With DD-PBE0 on HSE06 geometries, we obtain for S on Si's site next to interstitial C in diamond cubic Si (space group Fd-3m) (charge +1, spin 1/2, about Cs symmetry, nucleus: Si with 4 Si at 2.34 to 2.36 Å, 3.37 Å from the atom with the most spin, mean of 2 alike) a net spin on the atom (in its Voronoi cell) of 0.032 electrons.